When phosphorus on the silicon site in hafnon (hafnium(IV) silicate) (net magnetization 0 μB (q = -1), 1 μB (q = -2)) is calculated with DD-r²SCAN (remark: it has rearranged away from the named sites; one charge is never the lowest (negative U); from an extrapolated curve; such barriers missed their lab check, and real ones can be far lower), the classical capture barrier from the configuration-coordinate curves (electron capture at charge -1) is 0.41 eV and the Marcus capture barrier (electron capture at charge -1) is 0.36 eV. We ran DFT-HSE06 on a substitutional osmium impurity in germanium (net magnetization 0 μB (q = 0), 1 μB (q = -1)) (remark: from an extrapolated curve; such barriers missed their lab check, and real ones can be far lower) and found that its classical capture barrier from the configuration-coordinate curves (electron capture at charge 0) is 0.02 eV, its Marcus capture barrier (electron capture at charge 0) is 0.02 eV, its classical capture barrier from the configuration-coordinate curves (hole capture at charge -1) is 2.05 eV and its Marcus capture barrier (hole capture at charge -1) is 1.08 eV. We ran HISS on magnesium on the hafnium site in hafnium zirconate (Pc) (net magnetization 0 μB (q = 0), 1 μB (q = -1)) (remark: the same atoms are lower as another defect; one charge is never the lowest (negative U); one vibration describes it poorly; the host also self-traps holes; such barriers missed their lab check, and real ones can be far lower) and found that its classical capture barrier from the configuration-coordinate curves (hole capture at charge -1) is 0.55 eV. When a nitrogen interstitial defect in alpha-quartz silicon(IV) oxide (net spin moment: 1 μB for charge -2, 0 μB for charge -3, metastable defect configuration for charge -2) is calculated with DFT-r2SCAN (remark: one charge is never the lowest (negative U); an unsure charge correction; one vibration describes it poorly; such barriers missed their lab check, and real ones can be far lower), the classical capture barrier from the configuration-coordinate curves (electron capture at charge -2) is 0.04 eV and the Marcus capture barrier (electron capture at charge -2) is 0.00 eV. When iridium on the hafnium site in baddeleyite-type hafnium(IV) oxide (net spin moment: 1 μB for charge -4, 0 μB for charge -5, metastable defect configuration for charge -4) is calculated with DFT-r2SCAN (remark: it has rearranged away from the named sites; one charge is never the lowest (negative U); such barriers missed their lab check, and real ones can be far lower), the classical capture barrier from the configuration-coordinate curves (electron capture at charge -4) is 0.01 eV and the Marcus capture barrier (electron capture at charge -4) is 0.01 eV. When phosphorus on the aluminum site in α-aluminum(III) oxide (R$\bar{3}$c) (net magnetization 0 μB (q = +2), 1 μB (q = +1)) is calculated with HISS (remark: one charge is never the lowest (negative U); from an extrapolated curve; such barriers missed their lab check, and real ones can be far lower), the classical capture barrier from the configuration-coordinate curves (electron capture at charge +2) is 0.01 eV, the Marcus capture barrier (electron capture at charge +2) is 0.01 eV and the Marcus capture barrier (hole capture at charge +1) is 0.50 eV. When rhodium on the silicon site in beta-trisilicon tetranitride (net magnetization 1 μB (q = 0), 2 μB (q = -1)) is calculated with HISS (remark: the carrier changes its orbital on the way; from an extrapolated curve; such barriers missed their lab check, and real ones can be far lower), the classical capture barrier from the configuration-coordinate curves (hole capture at charge -1) is 0.82 eV. We ran DFT-r2SCAN on a vacancy on the zirconium sublattice in monoclinic zirconium(IV) oxide (P2$_1$/c) (net magnetization 1 μB (q = -3), 0 μB (q = -4)) (remark: one charge is never the lowest (negative U); the carrier changes its orbital on the way; the host also self-traps holes; from an extrapolated curve; such barriers missed their lab check, and real ones can be far lower) and found that its classical capture barrier from the configuration-coordinate curves (hole capture at charge -4) is 0.00 eV and its Marcus capture barrier (hole capture at charge -4) is 0.01 eV. When mercury on the silicon site in 4H-carborundum (P6$_3$mc) (Si_h site, net magnetic moment 2 μB when the charge is 0 and 1 μB when it is -1) is calculated with HISS (remark: from an extrapolated curve; such barriers missed their lab check, and real ones can be far lower), the classical capture barrier from the configuration-coordinate curves (electron capture at charge 0) is 2.44 eV and the classical capture barrier from the configuration-coordinate curves (hole capture at charge -1) is 0.85 eV. We ran DFT-HSE06 on lithium on the gallium site in monoclinic gallium sesquioxide (Ga site with 4 O ligands, mean bond length 1.84 Å, net spin moment 3 μB when the charge is +1 and 2 μB when it is 0, metastable geometry at charge 0) (remark: the spin is unsure; the host also self-traps holes; such barriers missed their lab check, and real ones can be far lower) and found that its classical capture barrier from the configuration-coordinate curves (hole capture at charge 0) is 0.00 eV and its Marcus capture barrier (hole capture at charge 0) is 0.00 eV. When iron on the gallium site in indium gallium zinc oxide (P2/m) (cation-ordered structure, total magnetic moment 4 μB for q = +1 and 5 μB for q = 0) is calculated with HISS (remark: such barriers missed their lab check, and real ones can be far lower), the classical capture barrier from the configuration-coordinate curves (electron capture at charge +1) is 0.62 eV, the Marcus capture barrier (electron capture at charge +1) is 1.01 eV, the classical capture barrier from the configuration-coordinate curves (hole capture at charge 0) is 0.02 eV and the Marcus capture barrier (hole capture at charge 0) is 0.04 eV. We ran DFT-r2SCAN on Sb on Si's site next to Se on Si's site in diamond cubic Si (Fd-3m) (net spin 0 μB at charge +1 and 1 μB at charge 0) (remark: it has rearranged away from the named sites; depends on the cell's size; from an extrapolated curve; such barriers missed their lab check, and real ones can be far lower) and found that its classical capture barrier from the configuration-coordinate curves (electron capture at charge +1) is 0.03 eV. We ran HISS on mercury on the aluminum site in aluminium nitride (net magnetization 2 μB (q = +1), 1 μB (q = 0)) (remark: from an extrapolated curve; such barriers missed their lab check, and real ones can be far lower) and found that its classical capture barrier from the configuration-coordinate curves (hole capture at charge 0) is 0.07 eV. When a vacancy of Ga next to a vacancy of N in wurtzite GaN (P63mc) (net spin 1 μB at charge -1 and 0 μB at charge -2) is calculated with DFT-HSE06 (remark: the carrier changes its orbital on the way; such barriers missed their lab check, and real ones can be far lower), the classical capture barrier from the configuration-coordinate curves (electron capture at charge -1) is 0.21 eV, the Marcus capture barrier (electron capture at charge -1) is 0.27 eV and the Marcus capture barrier (hole capture at charge -2) is 0.62 eV. We ran DFT-HSE06 on a vacancy on the boron sublattice in cubic boron monoarsenide (net magnetization 3 μB (q = 0), 2 μB (q = -1)) (remark: the spin is unsure; from an extrapolated curve; such barriers missed their lab check, and real ones can be far lower) and found that its classical capture barrier from the configuration-coordinate curves (electron capture at charge 0) is 2.01 eV and its classical capture barrier from the configuration-coordinate curves (hole capture at charge -1) is 0.58 eV.